Simulation summary

Formula  Symmetry  Method  Reflectance (450 nm) [%]  Reflectance (550 nm) [%]  Reflectance (633 nm) [%]  Reflectance (650 nm) [%]
Sc2PtAl3  P63/mmc  r²SCAN  48  52  54  54
tetragonal Mg₂Rh₅SiB₂  P4/mbm  r²SCAN  41  48  47  47